DFT results

At the PBE+D3 level, a nanosheet of Sb2SSeI2 shows an ionization potential of 6.1 eV.

At the LAK level, a nanosheet of Ba3SnO4 (uniaxial strain of +2% parallel to the shortest primitive vector, no Poisson relaxation) (remark: doubtful) shows an ionization potential of 3.7 eV.